According to rVV10, RaSrSTe (space group R3m, No. 160) has a hole effective mass (harmonic mean over directions) of 0.460 m_0.
At the LDA level, CdGaAsS (space group R3m) (-1% biaxial strain in the (0001) plane) shows a total energy per atom referenced to zero strain of 2.083 meV atom⁻¹ and an average in-plane stress (σxx + σyy)/2 (tensile > 0) of -1.430 GPa.
According to PBEsol, TaAu3 (space group Pmmn, No. 59) (remark: without LO-TO splitting) has a highest optical phonon frequency at Γ of 171 cm⁻¹.
According to r2SCAN, AlB7P8 (space group P3m1, No. 156) has an atomic volume of 12.7 Å³/atom.
At the DD-PBE0 level, Cd2STe (space group Pmn21, No. 31) (at 1.5 GPa) shows a theoretical lowest direct bandgap of 1.340 eV.
At the LDA level, Al3N2Sb (space group P3m1) shows a density of electronic states g(E) within roughly 0.2 eV on either side of the Fermi level of 0.203 states/eV per atom.
According to PBEsol+DMFT, Rh2CoAl3 (space group P4/mmm, No. 123) has a theoretical band-gap energy of 0.00 eV.
At the rev-vdW-DF2 level, Sc3S2 (space group R-3m, No. 166) shows a ΔEf of -1.72 eV atom⁻¹.
At the SevenNet-0+D3(BJ) (machine-learned potential) level, Al2Ga2PAs2Sb (space group P1) shows a longitudinal sound velocity vl (polycrystalline) of 4.853 km/s, a transverse elastic wave velocity in the polycrystal of 2.440 km/s and a Debye temperature ΘD from the average sound velocity of 285.1 K.
At the LDA level, LiVTe2 (space group P63/mmc) (+1% biaxial strain in the (0001) plane) shows a total energy per atom referenced to zero strain of 1.558 meV atom⁻¹ and an average in-plane stress (σxx + σyy)/2 (tensile > 0) of 1.225 GPa.
According to PBEsol, FeCuAl (space group P4/nmm) (remark: without LO-TO splitting) has a highest optical phonon frequency at Γ of 328 cm⁻¹.
At the PBEsol level, Mg3VO4 (space group Cmmm, No. 65) (remark: not the ground state) shows a total magnetic moment per atom of 0.37 μ_B/atom.
According to SOGGA, HfNi3 (space group Pm-3m, No. 221) (on the lattice of HfIr3) has a total magnetic moment per atom of 0.00 μ_B/atom.
According to r2SCAN, ZrTa3Zn2 (space group Fmm2) has a theoretical band-gap energy of 0.00 eV.
At the SOGGA11 level, TaAg2Al3 (space group P4mm) (remark: doubtful: the cell is unstable against strain in DFT) shows an elastic stiffness constant C11 of 183.5 GPa, an elastic stiffness constant C12 of 56.91 GPa, an elastic stiffness constant C13 of 51.27 GPa, an elastic stiffness constant C33 of 122.5 GPa and an elastic stiffness constant C44 of -45.08 GPa.
According to HLE16, Ba2CaSiO (space group C2/m, No. 12) (remark: doubtful: the gap is so narrow that the bands may be inverted) has an electron effective mass m* of 0.44 m_0.
At the PBEsol level, ScPdAg (space group I4mm, No. 107) shows an elastic stiffness constant C13 of 93.82 GPa, an elastic stiffness constant C33 of 179.4 GPa, an elastic stiffness constant C44 of 54.91 GPa, an orientationally averaged unscreened plasma frequency of 4.576 eV, an ωp (basal plane) of 4.541 eV and an unscreened plasma frequency along c of 4.646 eV.
According to HSE06, Zn3Mg2STe4 (space group R3m) (on the lattice of Cd3Mg2STe4) has a theoretical lowest direct bandgap of 1.190 eV.
At the PBEsol level, HfCr2N (space group P4/nmm, No. 129) (on the lattice of HfV2N) shows a lowest q = 0 optical phonon frequency ν_opt (minus sign if imaginary) of -40.59 cm⁻¹.
At the HSE06 level, Sr4ZnS5 (space group I4/mmm, No. 139) shows an electron effective mass m* of 0.35 m_0.
According to PET-OMAD-S (machine-learned potential), Ga4PAs3 (space group Pm, No. 6) has a bulk modulus K of 67 GPa.
At the SevenNet-l3i5 (machine-learned potential) level, Ta3Ir2In3 (space group P-62m) (remark: doubtful: it relaxed to a cell whose proportions differ from the given one's by over 8%) shows an elastic stiffness constant C44 of 41.91 GPa, an isotropic Poisson ratio (VRH) of 0.401, a longitudinal sound velocity vl (polycrystalline) of 3.636 km/s, a transverse elastic wave velocity in the polycrystal of 1.476 km/s and a Debye temperature ΘD from the average sound velocity of 187.7 K.
According to PBEsol, TiCu3 (space group P4/mmm) has a density of electronic states g(E) within roughly 0.2 eV on either side of the Fermi level of 0.685 states/eV per atom, an average Fermi velocity of 4.455 10⁵ m/s, a G_VRH of 45.64 GPa, a Young's modulus (Voigt–Reuss–Hill average) of 124.3 GPa, an elastic stiffness constant C11 of 178.2 GPa and an elastic stiffness constant C12 of 120.0 GPa.
At the r2SCAN level, KAgCdSe2 (space group P2/c, No. 13) shows an atomic volume of 29.2 Å³/atom.
According to rVV10, PtSe2Br6 (space group P-1, No. 2) (remark: without LO-TO splitting) has a highest optical phonon frequency at Γ of 254 cm⁻¹.
According to TM, WTaGeSi3 (space group Amm2, No. 38) (remark: doubtful: it includes the strain energy of another functional's geometry) has a ΔEf of -0.46 eV atom⁻¹.
According to SOGGA11-X, Zn4Se3Te (space group Pmm2, No. 25) (+5.4% shear strain between [100] and [001]) has a theoretical band-gap energy of 3.85 eV.
At the r2SCAN level, zinc-blende magnesium selenide shows a longitudinal sound velocity vl (polycrystalline) of 4.765 km/s, a transverse elastic wave velocity in the polycrystal of 2.341 km/s and a Debye temperature ΘD from the average sound velocity of 263.6 K.
According to r2SCAN, LaPtCu4 (space group P-6m2) has a ΔEf of -0.38 eV atom⁻¹.
According to PBEsol, PtIr (space group Pmmn) has a density of electronic states g(E) within roughly 0.2 eV on either side of the Fermi level of 1.128 states/eV per atom, an average Fermi velocity of 4.041 10⁵ m/s, a G_VRH of 152.2 GPa, a Young's modulus (Voigt–Reuss–Hill average) of 396.5 GPa, an isotropic Poisson ratio (VRH) of 0.303 and a longitudinal sound velocity vl (polycrystalline) of 4.932 km/s.
According to rev-vdW-DF2, NbS2H (space group R3m) has an atomic volume of 15.0 Å³/atom.
According to HSE06, CdMgSe2 (space group P4/mmm, No. 123) (on the lattice of CdMgS2) has a lowest q = 0 optical phonon frequency ν_opt (minus sign if imaginary) of 45.09 cm⁻¹.